Simulation summary

the reaction MoO2F2* + Zn* → MoO2F* + ZnF* on Mo(110) by harmonic transition-state theory on r2SCAN+rVV10//rev-vdW-DF2 (remark: the same calculation in rev-vdW-DF2 missed its lab check on barriers; the saddle is only one stage's, and another may be higher; a lower path, on which other bonds change too, may exist; the barrier may be too low, as DFT didn't follow the whole path; DFT didn't follow the whole path) → log10 of the forward rate constant in site⁻¹ s⁻¹ at 200 °C and unit coverages 4.6, log10 of the forward rate constant in site⁻¹ s⁻¹ at 300 °C and unit coverages 6.2, log10 of the forward rate constant in site⁻¹ s⁻¹ at 400 °C and unit coverages 7.4, 300 °C reverse rate constant per site at unit coverages, log10(k/s⁻¹) 5.4
elementary step NH3* + O* ⟶ NH2* + OH* on O-precovered Ir(111) at 7.8 O per nm², in-plane cell area 1.03 nm² by harmonic transition-state theory on optB88-vdW//rev-vdW-DF2 (remark: the same calculation in rev-vdW-DF2 missed its lab check on clean surfaces' barriers) → log10 of the forward rate constant in site⁻¹ s⁻¹ at 200 °C and unit coverages 5.6, log10 of the forward rate constant in site⁻¹ s⁻¹ at 300 °C and unit coverages 7.0, log10 of the forward rate constant in site⁻¹ s⁻¹ at 400 °C and unit coverages 8.0, 300 °C reverse rate constant per site at unit coverages, log10(k/s⁻¹) 13.1
the reaction CH3F* → CH3* + F* on Ru/Si-terminated CsCl-type RuSi(110) by harmonic transition-state theory on rev-vdW-DF2 (remark: this method missed its lab check on barriers) → log10 k_fwd (s⁻¹) at 200 °C 2.5, log10 k_fwd (s⁻¹) at 300 °C 4.3, log10 k_fwd (s⁻¹) at 400 °C 5.6, 300 °C reverse rate constant per site at unit coverages, log10(k/s⁻¹) -4.8, reactive sticking coefficient at 300 °C (log10) -8.4
the reaction CHCHCHCHC* + O* → CCHCHCHC* + OH* on Ru(10-15) by harmonic transition-state theory on rev-vdW-DF2 (remark: this method missed its lab check on barriers) → log10 of the forward rate constant in site⁻¹ s⁻¹ at 200 °C and unit coverages -2.0, log10 of the forward rate constant in site⁻¹ s⁻¹ at 300 °C and unit coverages 0.6, log10 of the forward rate constant in site⁻¹ s⁻¹ at 400 °C and unit coverages 2.4, 300 °C reverse rate constant per site at unit coverages, log10(k/s⁻¹) -2.3
reaction CuCl* + H* → Cu* + HCl* on Al-terminated θ-CuAl2(001) by harmonic transition-state theory on r2SCAN+rVV10//rev-vdW-DF2 (remark: the same calculation in rev-vdW-DF2 missed its lab check on barriers; a lower minimum lies just before the saddle) → log10 of the forward rate constant in site⁻¹ s⁻¹ at 200 °C and unit coverages -4.4, log10 of the forward rate constant in site⁻¹ s⁻¹ at 300 °C and unit coverages -1.2, log10 of the forward rate constant in site⁻¹ s⁻¹ at 400 °C and unit coverages 1.0
dissociation of adsorbed Al(CH3)BrCl into Al(CH3)Cl* and Br* on Al-terminated Al3Ta(110) by harmonic transition-state theory on optB88-vdW//rev-vdW-DF2 (remark: the same calculation in rev-vdW-DF2 missed its lab check on barriers) → log10 k_fwd (s⁻¹) at 200 °C 8.4, log10 k_fwd (s⁻¹) at 300 °C 9.2, log10 k_fwd (s⁻¹) at 400 °C 9.7, 300 °C reverse rate constant per site at unit coverages, log10(k/s⁻¹) 12.1, reactive sticking coefficient at 300 °C (log10) 0.0
*CH3C(C)CH3 → *CH3C(C)CH2 + *H on the Al/Ni-terminated NiAl(110) facet by harmonic transition-state theory on rev-vdW-DF2 (remark: this method missed its lab check on barriers; the surface itself rearranges) → log10 k_fwd (s⁻¹) at 200 °C 0.4, log10 k_fwd (s⁻¹) at 300 °C 2.3, log10 k_fwd (s⁻¹) at 400 °C 3.6, 300 °C reverse rate constant per site at unit coverages, log10(k/s⁻¹) 6.7
CH2OH* dissociation to CH2* + OH* on NiSi2(111)-Si by harmonic transition-state theory on RPBE//rev-vdW-DF2 → log10 k_fwd (s⁻¹) at 200 °C 3.0, log10 k_fwd (s⁻¹) at 300 °C 4.7, log10 k_fwd (s⁻¹) at 400 °C 5.8, 300 °C reverse rate constant per site at unit coverages, log10(k/s⁻¹) -2.9
the reaction hfac* + H2O* → Hhfac* + OH* on Rh(111), Hhfac: hexafluoroacetylacetone (enol), hfac: hexafluoroacetylacetonate by harmonic transition-state theory on RPBE//rev-vdW-DF2 (remark: the saddle is mainly another motion than the bond's breaking) → log10 of the forward rate constant in site⁻¹ s⁻¹ at 200 °C and unit coverages 7.6, log10 of the forward rate constant in site⁻¹ s⁻¹ at 300 °C and unit coverages 8.1, log10 of the forward rate constant in site⁻¹ s⁻¹ at 400 °C and unit coverages 8.5, 300 °C reverse rate constant per site at unit coverages, log10(k/s⁻¹) 11.9
reaction SiCl* → Cl* + Si* on Sc/Si-terminated ScSi(010) (axes c < a < b) by harmonic transition-state theory on optB88-vdW//rev-vdW-DF2 (remark: the same calculation in rev-vdW-DF2 missed its lab check on barriers; a bond is so stretched that an adsorbate may be little more than its pieces) → log10 k_fwd (s⁻¹) at 200 °C 12.1, log10 k_fwd (s⁻¹) at 300 °C 12.2, log10 k_fwd (s⁻¹) at 400 °C 12.2
elementary step Ta(CH3O)3(NH)(ad) → Ta(CH3O)2(NH)(ad) + CH3O(ad) on ε-TaN(10-11) terminated by N atoms by harmonic transition-state theory on RPBE//rev-vdW-DF2 → log10 k_fwd (s⁻¹) at 200 °C 9.4, log10 k_fwd (s⁻¹) at 300 °C 10.2, log10 k_fwd (s⁻¹) at 400 °C 10.8, 300 °C reverse rate constant per site at unit coverages, log10(k/s⁻¹) 0.7
reaction Co(Me-amd)2* + H* → Co(Me-amd)* + HMe-amd* on Al/Co-terminated CoAl(110), HMe-amd: N,N'-dimethylacetamidine, Me-amd: N,N'-dimethylacetamidinate by harmonic transition-state theory on r2SCAN+rVV10//rev-vdW-DF2 (remark: the same calculation in rev-vdW-DF2 missed its lab check on barriers; the saddle has no imaginary mode on a rigid slab; the energy of spin polarization is rev-vdW-DF2's; the program warned about an electronic state; may be too high, as its change with spin is borrowed; the saddle is only one stage's, and another may be higher; DFT didn't follow the whole path; the slab's lower magnetic state isn't used) → log10 of the forward rate constant in site⁻¹ s⁻¹ at 200 °C and unit coverages -13.1, log10 of the forward rate constant in site⁻¹ s⁻¹ at 300 °C and unit coverages -8.6, log10 of the forward rate constant in site⁻¹ s⁻¹ at 400 °C and unit coverages -5.5